| formula | symmetry | expt. | theory | result |
|---|---|---|---|---|
| orthorhombic Mg2BaSe3 | Immm | - | r2SCAN+rVV10 | mass density 4.48 g/cm³; E_hull (compound itself excluded from the hull) 34 meV/atom; crystal binding energy relative to isolated atoms 4.08 eV atom⁻¹ |
| B20 RhSi | P213 | density = 8.5 g/cm³ (B20, X-ray density) | DFT (r2SCAN) | mass density 8.47 g/cm³; E_hull (compound itself excluded from the hull) 41 meV/atom; crystal binding energy relative to isolated atoms 5.85 eV atom⁻¹; DOS at the Fermi level 0.12 per eV per atom |
| CsAgO | I4/mmm | CsAgO (KAgO type, I-4): density = 5.26 g/cm³ (X-ray density) | DFT (r2SCAN) | mass density 5.23 g/cm³; E_hull (compound itself excluded from the hull) -71 meV/atom; crystal binding energy relative to isolated atoms 3.00 eV atom⁻¹ |
| trigonal MoTa4C4 | P3m1 | - | DFT (r2SCAN) | mass density 13.56 g/cm³; E_hull (compound itself excluded from the hull) 35 meV/atom; crystal binding energy relative to isolated atoms 8.13 eV atom⁻¹; DOS at the Fermi level 0.41 per eV per atom |
| monoclinic Ga3Mg3Li | C2/m | - | DFT (r2SCAN) | mass density 3.62 g/cm³; E_hull (compound itself excluded from the hull) 59 meV/atom; crystal binding energy relative to isolated atoms 2.34 eV atom⁻¹; DOS at the Fermi level 0.23 per eV per atom |
| monoclinic BaCu2As2O8 | P2_1/c | - | DFT (r2SCAN) | mass density 4.95 g/cm³; E_hull (compound itself excluded from the hull) 10 meV/atom; crystal binding energy relative to isolated atoms 4.52 eV atom⁻¹ |
| tetragonal VFeMg30O32 | P4/mmm | - | r2SCAN+U | mass density 3.74 g/cm³; E_hull (compound itself excluded from the hull) 15 meV/atom |
| trigonal NiTlNaF6 | P-31c | - | r2SCAN+U | mass density 5.36 g/cm³; E_hull (compound itself excluded from the hull) 32 meV/atom |
| Y5Se4S | I4/mmm | - | r2SCAN+rVV10 | mass density 5.69 g/cm³; E_hull (compound itself excluded from the hull) 17 meV/atom; crystal binding energy relative to isolated atoms 5.63 eV atom⁻¹; DOS at the Fermi level 0.47 per eV per atom |
| rhombohedral CrAuSe2 | R3m | - | DFT (r2SCAN) | mass density 8.06 g/cm³; E_hull (compound itself excluded from the hull) 125 meV/atom; crystal binding energy relative to isolated atoms 3.43 eV atom⁻¹ |
| NiSi3P4 | I-42m | - | r2SCAN+rVV10 | mass density 3.22 g/cm³; E_hull (compound itself excluded from the hull) -19 meV/atom; crystal binding energy relative to isolated atoms 4.49 eV atom⁻¹ |
| FeGa | P4/mmm | - | DFT (r2SCAN) | mass density 7.99 g/cm³; E_hull (compound itself excluded from the hull) 89 meV/atom; crystal binding energy relative to isolated atoms 3.78 eV atom⁻¹; DOS at the Fermi level 0.37 per eV per atom |
| tetragonal AlLiGeTe4 | I-4 | - | r2SCAN+rVV10 | mass density 4.72 g/cm³; E_hull (compound itself excluded from the hull) 17 meV/atom; crystal binding energy relative to isolated atoms 3.25 eV atom⁻¹ |
| rhombohedral PdNi2Si4 | R-3m | - | DFT (r2SCAN) | mass density 5.88 g/cm³; E_hull (compound itself excluded from the hull) 22 meV/atom; crystal binding energy relative to isolated atoms 4.99 eV atom⁻¹; DOS at the Fermi level 0.24 per eV per atom |
| tetragonal Pt4Sr2As3 | I-4m2 | - | DFT (r2SCAN) | mass density 10.53 g/cm³; E_hull (compound itself excluded from the hull) 24 meV/atom; crystal binding energy relative to isolated atoms 4.79 eV atom⁻¹; DOS at the Fermi level 0.54 per eV per atom |
| tetragonal FeCu2I4 | I-42m | - | r2SCAN+rVV10 | mass density 5.37 g/cm³; E_hull (compound itself excluded from the hull) 44 meV/atom; crystal binding energy relative to isolated atoms 2.92 eV atom⁻¹ |
| triclinic AlGa2AsTe3 | P1 | - | DFT (r2SCAN) | mass density 5.09 g/cm³; E_hull (compound itself excluded from the hull) 42 meV/atom; crystal binding energy relative to isolated atoms 3.14 eV atom⁻¹ |
| tetragonal dimanganese silicate | I-42d | Mn2SiO4 (Pnma): density = 4.1 g/cm³ (293 K) | DFT (r2SCAN) | mass density 3.92 g/cm³; E_hull (compound itself excluded from the hull) 9 meV/atom; crystal binding energy relative to isolated atoms 5.63 eV atom⁻¹ |
| BaPdSi2 | Pmmn | - | DFT (r2SCAN) | mass density 5.45 g/cm³; E_hull (compound itself excluded from the hull) 20 meV/atom; crystal binding energy relative to isolated atoms 4.50 eV atom⁻¹; DOS at the Fermi level 0.34 per eV per atom |
| trigonal CdMg2O3 | P-3m1 | - | DFT (r2SCAN) | mass density 5.51 g/cm³; E_hull (compound itself excluded from the hull) 56 meV/atom; crystal binding energy relative to isolated atoms 4.52 eV atom⁻¹ |
| monoclinic calcium dicarbide-III | - | density = 2.17 g/cm³ (III, X-ray density) | r2SCAN+rVV10 | mass density 2.22 g/cm³; E_hull (compound itself excluded from the hull) 104 meV/atom; crystal binding energy relative to isolated atoms 6.02 eV atom⁻¹ |
| orthorhombic CuTaGe | Pnma | - | DFT (r2SCAN) | mass density 12.05 g/cm³; E_hull (compound itself excluded from the hull) 35 meV/atom; crystal binding energy relative to isolated atoms 5.45 eV atom⁻¹; DOS at the Fermi level 0.07 per eV per atom |
| Fe4AlGe | C2/m | - | DFT (r2SCAN) | mass density 7.20 g/cm³; E_hull (compound itself excluded from the hull) 39 meV/atom; crystal binding energy relative to isolated atoms 4.46 eV atom⁻¹; DOS at the Fermi level 0.42 per eV per atom |
| tetragonal ordered In0.5Al0.5Bi | I-42d | - | DFT (r2SCAN) | mass density 6.60 g/cm³; E_hull (compound itself excluded from the hull) 2 meV/atom; crystal binding energy relative to isolated atoms 2.68 eV atom⁻¹; DOS at the Fermi level 0.00 per eV per atom |